{"formula": "V_N near the Al2SiO5/GaN(0001) interface", "case": "depth 0.8 Å in the GaN, N-polar (000-1) face against Al2SiO5, interface 2", "xc": "HSE06", "remark": "one site in one model; a metastable level; includes a wider rearrangement of the stack; this method missed its lab check", "(+3/+2) charge transition level above the VBM of GaN [eV]": 0.80, "(+2/+1) charge transition level above the VBM of GaN [eV]": 0.70}
{"formula": "N dangling-bond site backed by two Si with F added, close to the Si3N4/polar-GaN interfaces", "case": "a-Si3N4/GaN(000-1) N-face, interface 2, 2.5 Å into the a-Si3N4", "xc": "HISS", "remark": "one site in one model; a lower structure may be missing; the passivant doesn't stay bonded at the defect; the defect moves or rebonds away from this site; the same calculation in HSE06 missed its lab check", "(+1/0) charge transition level above the VBM of GaN [eV]": 2.68}
{"formula": "O vacancy plus H close to the interface between SiO2 and a polar face of GaN", "case": "a-SiO2/GaN(000-1) N-face, interface 2, 1.4 Å into the a-SiO2", "xc": "TASK", "remark": "one site in one model; a metastable level in HSE06; the passivant doesn't stay bonded at the defect; a nearby site is lower; a lower state of another sort isn't counted; the same calculation in HSE06 missed its lab check", "(+2/+1) charge transition level above the VBM of GaN [eV]": 0.56}
{"formula": "near-interface H interstitial at HfO2 on GaN(0001)", "case": "z = 4.6 Å into the a-HfO2 from interface 2, GaN N face (000-1) against amorphous HfO2, coordination 1 O (q = +1) and 3 Hf (q = -1)", "xc": "r2SCAN", "remark": "one site in one model; a metastable level in HSE06; the H stays a proton, with its electrons on the stack's own atoms; not converged with the cell's size; the same calculation in HSE06 missed its lab check", "(0/-1) charge transition level above the VBM of GaN [eV]": 1.22}
{"formula": "an O vacancy with added N near the interface of Al2O3 on GaN(0001)", "case": "1.1 Å into the amorphous Al2O3 from interface 2, the N face, (000-1), of GaN against Al2O3", "xc": "HSE06", "remark": "one site in one model; this method missed its lab check", "(+1/0) charge transition level above the VBM of GaN [eV]": 0.62, "(0/-1) charge transition level above the VBM of GaN [eV]": 1.92}
{"formula": "vacant N site close to the coherent, pseudomorphic Al0.5Ga0.5N/GaN(0001) interface", "case": "6.1 Å into Al0.5Ga0.5N from interface 1, the Ga-polarity (0001) surface of GaN adjoining Al0.5Ga0.5N, 2 Al + 2 Ga first neighbours", "xc": "r2SCAN", "remark": "one site in one model; one charge is only metastable; the same calculation in HSE06 missed its lab check", "(+3/+2) charge transition level above the VBM of GaN [eV]": -0.03, "(+3/+1) charge transition level above the VBM of GaN [eV]": -0.02, "(+2/+1) charge transition level above the VBM of GaN [eV]": -0.02, "(+1/0) charge transition level above the VBM of GaN [eV]": 2.63, "(0/-1) charge transition level above the VBM of GaN [eV]": 3.02}